With PBEsol+DMFT at 600 K, paramagnetic, we obtain for layered double perovskite BaLaCo2O6 (double counting: following, bands: pbesol, kelvin: 600) an Eg (DMFT, paramagnetic) of 0.0 eV, a max. long-lived local moment mz (DMFT, PM phase) of 2.75 μB and a maximum instantaneous local moment along a single axis (DMFT) of 2.95 μB.
Calculations on tetragonal Li2Ba2O3 (I4/mmm, No. 139) with r²SCAN yield a crystallographic density Dx of 4.63 g/cm³, an energy relative to competing phases of 204 meV/atom and a cohesion energy of 4.47 eV per atom.
With r²SCAN, we obtain for monoclinic Ni5Fe6SiO16 (P2/m, No. 10) a net magnetization of 0.00 Bohr magnetons per atom.
With r2SCAN+U, we obtain for monoclinic Ni2InAlO5 (C2/m, No. 12) a largest local moment of 1.74 μB, a magnetic polarization J of 0.00 T and an energy of the lowest non-ferromagnetic order relative to the ferromagnetic state of -55 meV per magnetic atom.